{"formula": "Cl-Ge(100)(2×1) with one Ge-Cl bond on each dimer atom", "case": "one impact of a neutral 25 eV Ar atom, 0° incidence, targeted 0.1 Å from the highest atom, which is Cl, passing 0.10 Å from Cl 2.0 Å over the top and 0.69 Å from Ge level with the top, 0 K slab, z positive into the surface from the host's highest atom", "xc": "r²SCAN molecular dynamics", "remark": "one trajectory, not a mean", "depth of the projectile (at 1.2 fs) [Å]": -5.70, "depth of the projectile (at 7.1 fs) [Å]": -5.05, "depth of the projectile (at 13 fs) [Å]": -4.40, "depth of the projectile (at 19.3 fs) [Å]": -3.76, "depth of the projectile (at 25.9 fs) [Å]": -3.30, "depth of the projectile (at 40.2 fs) [Å]": -3.23}